Computed values

At the DFT (r2SCAN) level, LaAu11Ga (space group C2/m) shows a resistivity times mean free path along worst axis of 23.5 ×10⁻¹⁶ Ω m².
At the DFT (r2SCAN) level, Rh2Pt2Zn (space group C2/m) shows a resistivity times mean free path along worst axis of 14.8 ×10⁻¹⁶ Ω m².
According to DFT (r2SCAN), MoNi5Pt6 (space group Immm) has a resistivity times mean free path along worst axis of 21.0 ×10⁻¹⁶ Ω m² and a spin polarisation of current of 11 %.
According to DFT (r2SCAN), Ta5Cu4Ge4 (space group I4/m) has a resistivity times mean free path along worst axis of 35.7 ×10⁻¹⁶ Ω m².
At the DFT (r2SCAN) level, MnFe (space group Imma) shows a resistivity times mean free path along worst axis of 36.6 ×10⁻¹⁶ Ω m².
At the DFT (r2SCAN) level, CaIrInSn (space group C2/m) shows a resistivity times mean free path along worst axis of 27.0 ×10⁻¹⁶ Ω m².
According to DFT (r2SCAN), ZrPdPtZn (space group I-4m2) has a resistivity times mean free path along worst axis of 65.2 ×10⁻¹⁶ Ω m².
According to DFT (r2SCAN), ScMgPd2Ga2 (space group P-3m1) has a resistivity times mean free path along worst axis of 10.2 ×10⁻¹⁶ Ω m².
At the DFT (r2SCAN) level, MnCuAl2 (space group P4/mmm) shows a resistivity times mean free path along worst axis of 12.4 ×10⁻¹⁶ Ω m² and a spin polarisation of current of 45 %.
According to DFT (r2SCAN), MgTi5S10 (space group P-1) has a resistivity times mean free path along worst axis of 183 ×10⁻¹⁶ Ω m².
According to DFT (r2SCAN), Zr3Ir2In3 (space group P-62m) has a resistivity times mean free path along worst axis of 48.5 ×10⁻¹⁶ Ω m².
According to DFT (r2SCAN), Sc4MnPt5 (space group P4/mmm) has a resistivity times mean free path along worst axis of 11.5 ×10⁻¹⁶ Ω m² and a spin polarisation of current of -12 %.
According to DFT (r2SCAN), La2Cu4AuGe3 (space group P-4m2) has a resistivity times mean free path along worst axis of 28.1 ×10⁻¹⁶ Ω m².
At the DFT (r2SCAN) level, Sc2Ni2Au (space group P4/mbm) shows a resistivity times mean free path along worst axis of 12.3 ×10⁻¹⁶ Ω m².
According to DFT (r2SCAN), Ca2Cu3ZnSn4 (space group P-4m2) has a resistivity times mean free path along worst axis of 25.6 ×10⁻¹⁶ Ω m².
According to DFT (r2SCAN), Nd2Mn3Cu9As7 (space group P-6) has a resistivity times mean free path along worst axis of 209 ×10⁻¹⁶ Ω m² and a spin polarisation of current of -1 %.
According to r2SCAN+rVV10, BiZr4Te3 (space group Pmmn) has a resistivity times mean free path along worst axis of 48.4 ×10⁻¹⁶ Ω m².
According to DFT (r2SCAN), MgPd8Zn2 (space group C2/m) has a resistivity times mean free path along worst axis of 24.2 ×10⁻¹⁶ Ω m².
According to DFT (r2SCAN), Ti4ZnAlC2 (space group P-6m2) has a resistivity times mean free path along worst axis of 48.3 ×10⁻¹⁶ Ω m².
According to DFT (r2SCAN), Sc2ZrCo (space group Pnma) has a resistivity times mean free path along worst axis of 31.0 ×10⁻¹⁶ Ω m².
At the DFT (r2SCAN) level, Zr3MnRu2 (space group P4/mmm) shows a resistivity times mean free path along worst axis of 64.0 ×10⁻¹⁶ Ω m².
At the DFT (r2SCAN) level, YCu2 (space group Imma) shows a resistivity times mean free path along worst axis of 17.2 ×10⁻¹⁶ Ω m².
At the DFT (r2SCAN) level, Y2MgCu16 (space group R3m) shows a resistivity times mean free path along worst axis of 12.1 ×10⁻¹⁶ Ω m².
According to DFT (r2SCAN), Zr6CoZn2 (space group P-62m) has a resistivity times mean free path along worst axis of 27.5 ×10⁻¹⁶ Ω m².
According to DFT (r2SCAN), Tm3Os (space group Pnma) has a resistivity times mean free path along worst axis of 35.9 ×10⁻¹⁶ Ω m².
According to DFT (r2SCAN), Ag3Au2Zn4 (space group C2/m) has a resistivity times mean free path along worst axis of 10.9 ×10⁻¹⁶ Ω m².
At the DFT (r2SCAN) level, VFeNiRh (space group Pmmm) shows a resistivity times mean free path along worst axis of 14.9 ×10⁻¹⁶ Ω m² and a spin polarisation of current of -51 %.
According to DFT (r2SCAN), ZrAgInSn (space group Pmmm) has a resistivity times mean free path along worst axis of 19.1 ×10⁻¹⁶ Ω m².
According to DFT (r2SCAN), NiPt9Zn2 (space group P4/mmm) has a resistivity times mean free path along worst axis of 13.4 ×10⁻¹⁶ Ω m².
According to DFT (r2SCAN), Mg3Rh3Ga2B (space group P-62m) has a resistivity times mean free path along worst axis of 34.4 ×10⁻¹⁶ Ω m².
At the DFT (r2SCAN) level, Hf2Ni2Pd (space group P4/mbm) shows a resistivity times mean free path along worst axis of 18.1 ×10⁻¹⁶ Ω m².
At the DFT (r2SCAN) level, EuGaGe (space group P6_3/mmc) shows a resistivity times mean free path along worst axis of 37.6 ×10⁻¹⁶ Ω m².